Pb3SnSe2Te2 (P1), As substituting for Te (next to 4 Pb and 2 Sn), 1 in 8 | HSE (remark: doubtful: it includes the strain energy of another functional's geometry) | ΔE$_{sub}$ 1.2 eV